Compound & Space group & System & Theory & Remark & Result \\
\hline
rhombohedral Au2 In1 Sn1(11-20) surface & R3m & d_slab = 5.9 Å & LDA & - & work function 4.46 eV \\
tetragonal Cu1 Ge2 Sr1 Zn1 & P4/nmm & - & MACE-MPA-0 (machine-learned potential) & - & bulk modulus 59 GPa \\
monoclinic Fe1 Pd2 Pt2 & Cm & - & PBEsol & - & bulk modulus 226 GPa \\
orthorhombic Ag1 Ge1 Rh1 S4 & Imma & substitutional As impurity at the S site (next to 1 Ag, 1 Ge and 2 Rh), 1 out of 16 & HSE06 & doubtful: the cell isn't fully relaxed & theoretical widest gap near the Fermi level 0.655 eV; theoretical gap between filled and empty levels 0.000 eV; net spin moment of the cell 0.750 μB; largest spin moment on one atom 0.164 μB \\
cubic Mg1 Rh1 Zn1 Zr1 & F-43m & - & PBEsol & - & volume 16.5 Å³ per atom \\
hexagonal Co1 Ir1 Ta1(10-10) surface & P63/mmc & d_slab = 3.7 Å & PET-OMat-S (machine-learned potential) & - & surface energy 2.40 J/m² \\
monoclinic Pt4 S5 Se5 Zr1 & Cm & - & HISS+SOC & - & theoretical band gap 1.25 eV \\
monoclinic C5 Hf1 Ti4(110) surface & C2/m & d_slab = 8.8 Å & HSE06 & - & theoretical band gap 0.00 eV \\
Ti3Fe2Al & P4/mmm & - & r²SCAN & - & volume 13.8 Å³ per atom \\
hexagonal Co1 P2 W1 & P63/mmc & - & HSE06 & doubtful & density of states within about 0.2 eV of the Fermi level 0.330 states/eV per atom \\
Ga5AlAs4Sb2 & Pmm2 & - & HSE06 & - & energy of formation -0.38 eV per atom \\
hexagonal dihafnium sulfide & P63/mmc & substitutional Au impurity at the Hf site, 1 out of 16 & PBEsol & - & density of states within about 0.4 eV of the Fermi level 0.481 states/eV per atom \\